Calculated properties

Q: What does r2SCAN give for an O atom (bonded to 1 In, 1 Ga and 1 Zn at 1.84 to 2.07 Å) in a-InGaZnO4 at a low density of 5.53 g/cm³ (defect-free, quenched sample 8) (remark: such values missed their lab check; a learned potential made the glass)?
A: The C_Q (e²qQ/h) of ¹⁷O is 5.34 MHz and the η (EFG) is 0.61.

Q: What does HSE06 on r2SCAN geometries give for an O atom (bonded to 4 In at 2.12 to 2.31 Å) in amorphous In2O3 (defect-free, quenched sample 1) (remark: such values missed their lab check; a learned potential made the glass)?
A: The C_Q (e²qQ/h) of ¹⁷O is 3.71 MHz.

Q: What does r2SCAN give for an O atom (bonded to 3 Ga; 3.20 Å from the defect) at interstitial H (charge -1; as a hydroxyl; nearest metals Ga at 2.4 Å, Ga at 2.5 Å, Ga at 2.5 Å, Ga at 2.6 Å and Ga at 2.9 Å) in amorphous Ga2O3 (remark: such values missed their lab check; a learned potential made the glass; metals trap two of the electrons, and in HSE06 such forms are almost never as stable as charge +1)?
A: The C_Q (e²qQ/h) of ¹⁷O is 6.95 MHz and the η (EFG) is 0.20.

Q: What does r2SCAN give for an O atom (bonded to 1 In and 3 Zn; 2.64 Å from the defect) at interstitial H (charge -1; as a hydroxyl; nearest metals Zn at 2.2 Å, Zn at 2.3 Å, In at 2.5 Å, In at 2.6 Å and In at 2.6 Å) in amorphous In-Zn-O with In:Zn = 1:3 (remark: such values missed their lab check; a learned potential made the glass; it may ionize in a larger cell; metals trap two of the electrons, and in HSE06 such forms are almost never as stable as charge +1; includes a lasting rearrangement of the glass)?
A: The C_Q (e²qQ/h) of ¹⁷O is -1.26 MHz and the η (EFG) is 0.70.

Q: What does HSE06 on r2SCAN geometries give for an O atom (neighbours In at 2.11 Å (which has 6 O), In at 2.12 Å (4 O), In at 2.20 Å (5 O), In at 2.20 Å (6 O); 2.68 Å from the defect) at an O vacancy holding one H (charge +1; as H on metal; the missing O was bonded to 4 In; nearest metals In at 2.2 Å, In at 2.2 Å, In at 2.3 Å, In at 2.3 Å and In at 3.4 Å) in amorphous In-Ga-Zn oxide (In:Ga:Zn = 10:1:1) (remark: such values missed their lab check; a learned potential made the glass)?
A: The C_Q (e²qQ/h) of ¹⁷O is -2.14 MHz and the η (EFG) is 0.70.

Task: estimate the r2SCAN with semicore states result for an O atom (bonded to 1 In and 3 Zn at 1.92 to 2.14 Å) in amorphous 1:3:6 indium-gallium-zinc oxide (defect-free, quenched sample 3) (remark: such values missed their lab check; a learned potential made the glass).
Answer: C_Q (e²qQ/h) of ¹⁷O -1.80 MHz

Q: What does HSE06 on r2SCAN geometries give for an O atom (bonded to 1 In and 3 Zn; to 1 In and 4 Zn without the defect; 3.08 Å from the defect) at an O vacancy holding one H (charge -1; as H on metal; the missing O was bonded to 2 In and 1 Ga; nearest metals In at 1.9 Å, Ga at 2.1 Å, In at 2.3 Å, Zn at 2.7 Å and Zn at 3.2 Å) in amorphous In-Ga-Zn oxide (In:Ga:Zn = 2:1:1) (remark: such values missed their lab check; a learned potential made the glass; it may ionize in a larger cell; metals trap two of the electrons, and in HSE06 such forms are almost never as stable as charge +1)?
A: The C_Q (e²qQ/h) of ¹⁷O is 1.80 MHz.

Task: estimate the LAK on r2SCAN geometries result for an O atom (bonded to 1 In and 3 Zn; 2.96 Å from the defect) at an O vacancy holding one H (charge -1; as H on metal; the missing O was bonded to 2 In and 2 Zn; nearest metals Zn at 2.0 Å, In at 2.3 Å, In at 2.4 Å, Ga at 2.5 Å and Zn at 2.6 Å) in amorphous 3:1:1 indium-gallium-zinc oxide (remark: such values missed their lab check; a learned potential made the glass; it may ionize in a larger cell; metals trap two of the electrons, and in HSE06 such forms are almost never as stable as charge +1).
Answer: C_Q (e²qQ/h) of ¹⁷O 2.55 MHz

Task: estimate the HSE06 on r2SCAN geometries result for an O atom (bonded to 1 In and 2 Ga; 3.10 Å from the defect) at an O vacancy holding one H (charge -1; as H on metal; the missing O was bonded to 3 In and 1 Ga; nearest metals In at 2.0 Å, Ga at 2.1 Å, In at 2.2 Å, In at 2.4 Å and Ga at 3.2 Å) in amorphous In-Ga oxide (In:Ga = 1:1) (remark: such values missed their lab check; a learned potential made the glass; it may ionize in a larger cell; metals trap two of the electrons, and in HSE06 such forms are almost never as stable as charge +1).
Answer: C_Q (e²qQ/h) of ¹⁷O 5.95 MHz

Q: What does LAK on r2SCAN geometries give for an O atom (bonded to 1 In and 2 Zn; 3.73 Å from the defect) at an O vacancy (charge +2; the missing O was bonded to 1 In and 2 Zn; nearest metals In at 2.4 Å, Zn at 2.4 Å, Zn at 2.7 Å, In at 3.6 Å and In at 3.7 Å) in amorphous In-Zn oxide (In:Zn = 5:1) (remark: such values missed their lab check; a learned potential made the glass)?
A: The C_Q (e²qQ/h) of ¹⁷O is 4.54 MHz.

Q: What does r2SCAN give for an O atom (bonded to 2 In and 1 Ga; 3.10 Å from the defect) at interstitial H (charge +1; as a hydroxyl; nearest metals Ga at 2.3 Å, Ga at 2.4 Å, Ga at 2.5 Å, Ga at 2.8 Å and Ga at 3.4 Å) in amorphous In-Ga-O with In:Ga = 1:5 (remark: such values missed their lab check; a learned potential made the glass; includes a lasting rearrangement of the glass)?
A: The C_Q (e²qQ/h) of ¹⁷O is 3.74 MHz and the η (EFG) is 0.74.

Q: What does r2SCAN give for an O atom (bonded to 3 In and 1 Zn; 3.49 Å from the defect) (the higher in coupling of 2 such) at an O vacancy (charge 0; the missing O was bonded to 1 In and 3 Zn; nearest metals Zn at 1.5 Å, Zn at 1.7 Å, Zn at 1.7 Å, Zn at 2.7 Å and In at 3.0 Å) in amorphous In-Zn oxide (In:Zn = 1:1) (remark: such values missed their lab check; a learned potential made the glass; it may ionize in a larger cell; includes a lasting rearrangement of the glass; the sign means little, as η is near 1)?
A: The C_Q (e²qQ/h) of ¹⁷O is 2.82 MHz and the η (EFG) is 0.95.

Task: estimate the LAK on r2SCAN geometries result for an O atom (bonded to 2 Ga and 1 Zn; 2.86 Å from the defect) at interstitial H (charge +1; as a hydroxyl; nearest metals Ga at 2.4 Å, Ga at 2.5 Å, Ga at 2.5 Å, Zn at 2.6 Å and Zn at 2.7 Å) in amorphous Ga-Zn oxide (Ga:Zn = 1:1) (remark: such values missed their lab check; a learned potential made the glass).
Answer: C_Q (e²qQ/h) of ¹⁷O 5.17 MHz

Q: What does r2SCAN give for an O atom (bonded to 2 In and 1 Ga; 3.53 Å from the defect) at interstitial H (charge +1; as a hydroxyl; nearest metals Ga at 2.7 Å, In at 2.8 Å, In at 2.8 Å, In at 2.8 Å and Zn at 2.9 Å) in amorphous In-Ga-Zn oxide (In:Ga:Zn = 3:1:2) (remark: such values missed their lab check; a learned potential made the glass; includes a lasting rearrangement of the glass)?
A: The C_Q (e²qQ/h) of ¹⁷O is 4.25 MHz and the η (EFG) is 0.18.

Task: estimate the r2SCAN with semicore states result for an O atom (bonded to 1 In and 3 Zn at 1.97 to 2.19 Å) (the lower in coupling of 2 such) in amorphous 1:1:4 indium-gallium-zinc oxide (defect-free, quenched sample 2) (remark: such values missed their lab check; a learned potential made the glass).
Answer: C_Q (e²qQ/h) of ¹⁷O -2.69 MHz

Task: estimate the r2SCAN result for an O atom (bonded to 3 In and 1 Zn; 2.62 Å from the defect) at an O vacancy holding one H (charge +1; as H on metal; the missing O was bonded to 3 In and 1 Ga; nearest metals In at 2.1 Å, Ga at 2.2 Å, In at 2.3 Å, In at 2.7 Å and Zn at 3.0 Å) in amorphous 4:1:1 indium-gallium-zinc oxide (remark: such values missed their lab check; a learned potential made the glass).
Answer: C_Q (e²qQ/h) of ¹⁷O 3.11 MHz and η (EFG) 0.33